Simulation summary

With SevenNet-0 (machine-learned potential), we obtain for NbRhPtCu in No. 119 a volume per atom of 14.9 Å^3/atom.

With MS2, we obtain for Heusler HfPd₂Sn a volume per atom of 17.3 Å^3/atom.

Calculations on PdAu₂Zn₂ in No. 166 (4.5 GPa) with HSE06 yield a volume per atom of 15.2 Å^3/atom.

Calculations on K2ZnS2 in Ibam with PET-OMAD-S (machine-learned potential) yield a volume per atom of 25.5 Å^3/atom.

Calculations on MoPd₂Ir in No. 63 with HSE06 yield a volume per atom of 14.5 Å^3/atom.

With r²SCAN, we obtain for ZrPdZn₂ in No. 44 a volume per atom of 16.1 Å^3/atom.

Calculations on Rh₄SbAs₃Se₄ in No. 146 with r²SCAN yield a volume per atom of 18.3 Å^3/atom.

Calculations on Ba5SrTe2Se4 in C2/m with SevenNet-l3i5 (machine-learned potential) yield a volume per atom of 38.4 Å^3/atom.

Calculations on inverse Heusler Mn2NiGa in F-43m with r2SCAN+rVV10 yield a volume per atom of 13.4 Å^3/atom.

Calculations on Ti₂Al in No. 189 with r²SCAN yield a volume per atom of 16.7 Å^3/atom.

Calculations on CuAl₂AsS₂ in No. 119 with HSE06 yield a volume per atom of 20.0 Å^3/atom.

Calculations on InGa4AlNP5 in Cm with r2SCAN0 yield a volume per atom of 19.2 Å^3/atom.

With PBEsol, we obtain for LaIn2BiTe2S2 in P2/m a volume per atom of 31.0 Å^3/atom.

Calculations on NiAu2Zn in Fm-3m with PBEsol yield a volume per atom of 14.4 Å^3/atom.

Calculations on Au2AgAl in P4/mmm with SevenNet-l3i5 (machine-learned potential) (remark: doubtful: it relaxed to a cell whose proportions differ from the given one's by over 8%) yield a volume per atom of 17.2 Å^3/atom.

Calculations on ScAlN2 in P-4m2 (-1% biaxial strain in the (001) plane) with r²SCAN yield a volume per atom of 12.3 Å^3/atom.

With PET-OMat-S (machine-learned potential), we obtain for LaYO3 in P3m1 (-1.5% biaxial strain in the (0001) plane) a volume per atom of 15.0 Å^3/atom.

With PBEsol, we obtain for Ag3Al5 in Cmm2 a volume per atom of 16.3 Å^3/atom.

With HSE06, we obtain for Lu₂HfC₂ in No. 71 a volume per atom of 17.0 Å^3/atom.

Calculations on Cd₂HgS₂Te in No. 44 (-1.5% equibiaxial strain in (010)) with Stillinger-Weber (force field) yield a volume per atom of 27.0 Å^3/atom.

Calculations on PbSi₈C in No. 160 with r²SCAN yield a volume per atom of 19.7 Å^3/atom.

Calculations on MgInAlSe₄ in No. 82 with PBEsol yield a volume per atom of 26.7 Å^3/atom.

With PET-MAD-S 1.6 (machine-learned potential), we obtain for Cd3Te2Se in Cmc21 a volume per atom of 33.0 Å^3/atom.

Calculations on In₂Au₃As₅ in No. 160 with PBEsol yield a volume per atom of 25.3 Å^3/atom.